Formula  Space group  Case  Theory  Calculated lowest direct bandgap [eV]  measured
GeSi3  P-4m2  -3% biaxial strain in the (001) plane  DFT-HSE06  1.396  -
Cs2Na2Sb2O5  Cm  -  HSE06@PBE  3.909  -
ferroelectric LiNbO3  R3c  -  WC  3.549  smallest direct gap 3.8 eV (single crystal, optical absorption)
ordered Ba0.5Sr0.5ZrO3  Pmm2  +3% uniaxial strain along [001]  DFT-PBEsol  3.709  -
ordered Mg0.5Cd0.5GeP2  I-4  -  DFT-PBEsol  1.327  -
Al3PAs2  Cmc21  +1.5% uniaxial strain along [010]  HSE06@PBE  2.564  -
NaBiCl4  -  two-dimensional structure, +1% biaxial strain in its plane  DFT-PBEsol  2.952  -
Mg2ZnO3  P-3m1  -1.5% uniaxial strain along [0001], other dimensions held  WC  3.305  -
ordered Si0.5Sn0.5  Pmma  -  B3LYP  0.399  -
ordered CdTe0.75Se0.25  P-43m  -  PBE0  2.072  -
InAl5N6  Cm  -1% uniaxial strain along [100]  DFT-PBEsol  2.514  -
Mg2Si  Fm-3m  -  AM05  1.950  smallest direct gap 2.17 eV